1. Au6Zn8Ga in No. 148, (10-11) face, slab thickness = 11.9 Å: GAM (remark: doubtful: the cells may differ in a second way, such as a distortion that only some of them made, so their differences needn't come from the stated change) DOS within ~0.2 eV of E_F 0.291 states/eV per atom
2. Y2HfGa2 in P4/mbm, (100) surface, 18.2 Å film: r2SCAN+SOC DOS within ~0.2 eV of E_F 0.924 states/eV per atom
3. Ca2W2N5 in C2/m: r2SCAN+SOC DOS within ~0.2 eV of E_F 0.173 states/eV per atom
4. Sc2IrAg in No. 225: HSE06 DOS within ~0.2 eV of E_F 0.431 states/eV per atom, average Fermi velocity 5.976 10⁵ m/s
5. FePt8, (100)-oriented film, t_film ≈ 8 Å, surface ∥ parent {110}_cubic, outermost Pt → Pd: PBEsol DOS within ~0.2 eV of E_F 1.242 states/eV per atom, spin polarization P close to the Fermi level -14.40 %, largest local magnetic moment (spin contribution) 3.317 μ_B
6. Co4PdNi in P-6m2: BEEF-vdW DOS within ~0.2 eV of E_F 0.790 states/eV per atom, spin polarization P close to the Fermi level -62.65 %, largest local magnetic moment (spin contribution) 1.748 μ_B
7. ordered Hf0.5Ti0.5As0.5P0.5 in No. 164, (11-20) face, slab thickness = 7.2 Å: PBEsol DOS within ~0.2 eV of E_F 0.729 states/eV per atom
8. MgYAuCu in No. 216: HSE06 DOS within ~0.2 eV of E_F 0.550 states/eV per atom, average Fermi velocity 6.521 10⁵ m/s
9. Ru4Ni in No. 71, (110) face, slab thickness = 8.6 Å: r2SCAN DOS within ~0.2 eV of E_F 1.348 states/eV per atom
10. V2CS in No. 166, (11-20) face, slab thickness = 9.1 Å: r2SCAN DOS within ~0.2 eV of E_F 0.738 states/eV per atom
11. BaZnAlSi2 in No. 119, (100) face, slab thickness = 4.4 Å: MS0 DOS within ~0.2 eV of E_F 0.778 states/eV per atom
12. WCr3, (110)-oriented film, thickness ~8 Å, Mo replacing the outermost Cr atoms: HSE06 DOS within ~0.2 eV of E_F 0.623 states/eV per atom
13. CrFe2Rh in No. 139, (100) face, slab thickness = 3.6 Å: PBEsol DOS within ~0.2 eV of E_F 1.623 states/eV per atom, spin polarization P close to the Fermi level 19.66 %, largest local magnetic moment (spin contribution) 1.906 μ_B
14. Ca2RuZn6 in P-3m1, (0001) surface, 17.4 Å film: LDA DOS within ~0.2 eV of E_F 0.489 states/eV per atom
15. MgLa2Ga2, (100)-oriented film, around 8 Å in thickness, indices relative to the ordered structure's axes: PBEsol DOS within ~0.2 eV of E_F 0.901 states/eV per atom
16. Co3Zn in P-6m2, (11-20) surface, 7.5 Å film: HSE06 (remark: doubtful: the cells may be in different spin or electronic states, so their differences needn't come from the stated change) DOS within ~0.2 eV of E_F 0.180 states/eV per atom, spin polarization P close to the Fermi level 44.75 %, largest local magnetic moment (spin contribution) 2.162 μ_B
17. Pd6Ga8Al in No. 148, (10-11) face, slab thickness = 11.7 Å: HSE06 DOS within ~0.2 eV of E_F 0.267 states/eV per atom
18. Ba2Ga3Si in No. 187: GAM DOS within ~0.2 eV of E_F 0.786 states/eV per atom
19. CaLaPdAu in No. 216: WC DOS within ~0.2 eV of E_F 0.616 states/eV per atom, average Fermi velocity 5.559 10⁵ m/s
20. WSi2C3 in I-4m2, (100) surface, 6.2 Å film: PBEsol DOS within ~0.2 eV of E_F 0.386 states/eV per atom
21. NbIr8 in No. 139: r2SCAN DOS within ~0.2 eV of E_F 0.823 states/eV per atom
22. LuPb2 in No. 139, (110) face, slab thickness = 10.9 Å: PBEsol DOS within ~0.2 eV of E_F 0.905 states/eV per atom
23. HfMoGe in No. 62, (001) face, slab thickness = 8.3 Å: r2SCAN+D3(BJ) DOS within ~0.2 eV of E_F 0.574 states/eV per atom
24. TaTi2Sn2Se10 in C2/m, sheet, 1 layer: rVV10 (remark: doubtful: the cells may differ in a second way, such as a distortion that only some of them made, so their differences needn't come from the stated change) DOS within ~0.2 eV of E_F 0.367 states/eV per atom